Formula	Space group	Case	Method	Remark	Result
TiTaNb2N4	No. 156	+3% (0001) biaxial strain, out-of-plane dimension fixed	PBEsol	-	density of electronic states g(E) within roughly 0.2 eV on either side of the Fermi level 0.320 states/eV per atom; strain energy 43.85 meV atom⁻¹; mean in-plane normal stress in the tension-positive convention 21.50 GPa
SnOS	No. 129	-	PBEsol	-	density of electronic states g(E) within roughly 0.2 eV on either side of the Fermi level 0.451 states/eV per atom
MnCo	P-6m2	-	PBEsol	-	density of electronic states g(E) within roughly 0.2 eV on either side of the Fermi level 1.301 states/eV per atom; average Fermi velocity 3.168 10⁵ m/s
FeNi2	No. 139	-	MS2	-	density of electronic states g(E) within roughly 0.2 eV on either side of the Fermi level 0.586 states/eV per atom; average Fermi velocity 4.871 10⁵ m/s; spin polarization near the Fermi level -49.07 %; largest local magnetic moment (spin contribution) 2.743 μB
CaZn5	P6/mmm	-	r2SCAN	-	density of electronic states g(E) within roughly 0.2 eV on either side of the Fermi level 0.319 states/eV per atom
Sr2Zr2SSe5	No. 38	-	PBE	doubtful	density of electronic states g(E) within roughly 0.2 eV on either side of the Fermi level 0.146 states/eV per atom
K4PCl	No. 166	-	PBEsol	doubtful	density of electronic states g(E) within roughly 0.2 eV on either side of the Fermi level 0.117 states/eV per atom
Ga2Te2S	-	ultrathin sheet, lattice parameters set to In2Te2S values	PBEsol	doubtful	density of electronic states g(E) within roughly 0.2 eV on either side of the Fermi level 0.520 states/eV per atom